First-principles data

triclinic Na32Mn7O28(CO4) [P1]
functional: r2SCAN+U
calculated band gap E_g: 1.1 eV

orthorhombic Rh2SnSb [Pmc2_1], (110) surface plane
functional: RPA, on RPBE's structures
RPA adsorption energy of CO: -0.99 eV

triclinic HfTe7S8O32 [P1]
functional: HSE06
formation energy per atom: -1.1 eV atom⁻¹

orthorhombic BiFeO3
functional: r2SCAN
net magnetization: 0.0 μB/atom
observed: BiFeO3 (perovskite): saturation moment per atom 0.01 μB (in a saturating field, 5 K, weak ferromagnetism of canted antiferromagnet, epitaxial film, SQUID magnetometry)

monoclinic Ni4Au2Si7 [C2/m], (010) surface plane, treated as non-magnetic
functional: r2SCAN
specific surface energy: 1.5 J/m²

TiNb7 [Im-3m], (110) surface, slab: large
functional: RPBE
F adsorption energy (RPBE): -1.88 eV

rhombohedral ZrTiC2 [R-3m], (10-14) surface plane
functional: r2SCAN
work function φ: 4.3 eV

CuMnInSe3 [C2221]
functional: r2SCAN+rVV10
shear modulus of elasticity: 19 GPa
Young's modulus E: 52 GPa

Ca3ZrSi2O9 [P21/c]
functional: r2SCAN
density ρ: 3.49 g cm⁻³
formation energy with respect to competing phases: -7 meV per atom
crystal binding energy relative to isolated atoms: 6.52 eV atom⁻¹
observed: density 3.46 g/cm³ (baghdadite, synthetic)

A15 V3Sb, (110) surface plane
functional: r2SCAN
specific surface energy: 2.3 J/m²

Ta4Nb7O24(PO4)F4 [Cmm2]
functional: HSE06
cell volume per atom: 12 A^3/atom

monoclinic YSb3Se6 [P2_1/m]
functional: r2SCAN
optical dielectric constant calculated with r2SCAN: 14.60

triclinic CoIn3Al8Sb12 [P1], (1-11) surface plane
functional: r2SCAN+rVV10
specific surface energy: 0.8 J/m²

Y2O2(TeO3) [P21/c], (100) surface
functional: r2SCAN
valence band maximum below the vacuum level: 6.0 eV

monoclinic Pb3GeO5 [P2_1], (100) surface plane
functional: r2SCAN
specific surface energy: 0.4 J/m²

FeGe2 [I4/mcm], (110) surface
functional: RPBE
H adsorption energy (RPBE): -0.16 eV
N adsorption energy (RPBE): 0.18 eV
RPBE adsorption energy of H relative to that of N: -0.338 eV

rhombohedral Ca7MgZr8(BO3)16 [R-3]
functional: PBE0
cell volume per atom: 11 A^3/atom

tetragonal MgGa2SiAs4 [I-42m]
functional: r2SCAN
cell volume per atom: 23 A^3/atom

LiNiNbO4 [P4322], (110) surface
functional: r2SCAN
valence band maximum below the vacuum level: 5.7 eV

orthorhombic Y4PbS2 [Cmcm]
functional: r2SCAN+rVV10
net magnetization: 0.0 μB/atom

cubic PrAu2In [Fm-3m], (211) surface plane
functional: PBEsol
specific surface energy: 1.1 J/m²

monoclinic Ti6TaRe2 [C2/m], (001) surface plane
functional: r2SCAN
specific surface energy: 1.9 J/m²

Mg16Sn15SiP32 [I-4]
functional: r2SCANh
calculated band gap E_g: 2.4 eV

Heusler ScPd2Pb
functional: r2SCAN
density ρ: 10.56 g cm⁻³
formation energy with respect to competing phases: 9 meV per atom
crystal binding energy relative to isolated atoms: 4.46 eV atom⁻¹
DOS at the Fermi level: 0.44 per eV per atom